When tetragonal LaRbSe4 (P4/nbm, No. 125) is calculated with r2SCAN+rVV10, the average energy of the polar LO modes is 19 meV and the ε_static (polaron model input) is 9.5.